DFT results

Within r²SCANh, AgSrAsO4 in #63 is found to have a formation energy of -1.82 eV/atom.